First-principles data

r2SCAN+rVV10 run on monoclinic Sb2AsSe2 in C2/m finished: ΔE_f = -0.20 eV atom⁻¹
r2SCAN+rVV10, from the Fermi surface run on rhombohedral In3Se2S2 in R-3m finished: ⟨ω_p⟩ = 3.39 eV
r2SCAN run on rhombohedral ordered Hg0.5Cd0.5Te(11-20) in R3m finished: VBM depth below vacuum = 5.27 eV
r2SCAN+rVV10 run on tetragonal Ca2YW2O8(AsO4) in I41/a, (001) surface finished: VBM depth below vacuum = 7.69 eV
r2SCAN+rVV10 run on orthorhombic Ba4CuGa3 in Pmm2 finished: ΔE_f = -0.34 eV atom⁻¹
r2SCAN run on triclinic ordered Hf0.875Zr0.125O2(01-1) in P1 (remark: may be polar) finished: surface energy per unit area = 1.64 J/m^2
r2SCAN run on orthorhombic Ba5In4Te4S7 in Imm2 finished: ΔE_f = -1.57 eV atom⁻¹
r2SCAN run on trigonal In2TeO6 in P321 finished: lattice thermal conductivity along the a axis at 300 K from the Boltzmann transport equation with r2SCAN = 8.16 W/(m K), BTE-calculated b-direction phonon thermal conductivity κ_ph at 300 K in r2SCAN = 8.16 W/(m K), κ_L along c at 300 K (r2SCAN-BTE) = 8.53 W/(m K), cutoff MFP giving half of the total lattice thermal conductivity at 300 K by the BTE with the r2SCAN meta-GGA = 96.0 nm, Tr(κ_L)/3 of the isotopically pure material at 300 K (BTE, r2SCAN functional) = 8.34 W/(m K), four-phonon scattering fraction for heat-carrying modes at 300 K from the Boltzmann transport equation with r2SCAN = 3.0 %
r2SCAN run on monoclinic Sc5SbSe4 in C2/m finished: crystallographic density D_x = 5.15 g/cm3, energy above the lowest-energy combination of other phases = 41 meV atom⁻¹, atomization energy per atom = 4.94 eV atom⁻¹, total density of states (TDOS) at E_F = 0.57 per eV per atom
r2SCAN run on Mn3CoSi4 in R3 finished: width of the hyperbolic energy window = 0.00 eV, C*_ab = 2, lightness index L* = 74, a* value = -1, b* = 2, lowest plasma energy ħω_p over all polarisations = 1.93 eV
TASK run on orthorhombic Cu2S3 in Fdd2 finished: calculated TASK lowest direct band gap minus fundamental band gap = 0.34 eV
HSE06 run on tetragonal Ag2CdGeSe4 in I-4 finished: calculated minimum direct band gap = 1.13 eV
DD-r2SCANH with spin-orbit coupling run on chalcopyrite CuInS2 in I-42d finished: offset of the lowest direct gap above the band gap computed with DD-r²SCANH = 0.00 eV
r2SCAN with the gap of HSE06, with independent particles run on LaAs2 in P21/c finished: maximum principal index of refraction at λ = 1310 nm = 4.28
r2SCAN+DMFT at 600 K with a fixed double counting run on tetragonal MnZn8 in I4/mmm, double counting: fixed, kelvin: 600, wavelength: 250 finished: band gap in the paramagnetic state (DMFT optics) = 0.0 eV, R(250 nm) from DMFT = 75 %, DMFT absorption coefficient at 250 nm = 143.4 per μm, optical spectral weight ratio SW_DMFT/SW_band (0.5 eV cutoff) = 129 %, DMFT-calculated solar-weighted absorptance of the optically smooth metal = 26 %, T_vis of a 10 nm metal film from DMFT = 13 %
r2SCAN run on tetragonal CuGa2AsS2 in I-4m2 finished: atomic volume = 20.0 A^3/atom
r2SCAN run on hexagonal ZrAuGa in P-6m2 finished: rms electron velocity at the Fermi level = 3.21 10⁵ m/s, a-axis plasma frequency = 2.42 eV, plasma frequency along the b axis = 2.42 eV, Drude plasma frequency for E ∥ c = 1.92 eV
r2SCAN run on tetragonal RaNb7O9 in P4/mmm finished: crystallographic density D_x = 7.63 g/cm3, energy above the lowest-energy combination of other phases = -1 meV atom⁻¹, atomization energy per atom = 6.73 eV atom⁻¹, total density of states (TDOS) at E_F = 0.20 per eV per atom
r2SCAN, Reuss's bound at 300 K run on Gd2Ni7 in R-3m finished: B_R (300 K, r2SCAN) = 138.5 GPa
r2SCAN run on orthorhombic Ba2(CN2)F2 in Cmce finished: atomic volume = 17.8 A^3/atom
r2SCAN+U run on rhombohedral Bi2FeGaO6 in R3 finished: bulk modulus B_0 = 112 GPa
r2SCAN+rVV10 run on ThZrSb in I4/mmm finished: net magnetization = 0.00 μB/atom
r2SCAN+rVV10 run on hexagonal RbAuTe in P63/mmc finished: net magnetization = 0.00 μB/atom
r2SCAN+rVV10 run on tetragonal Zn3BeS4(110) in I-42m finished: surface energy per unit area = 0.73 J/m^2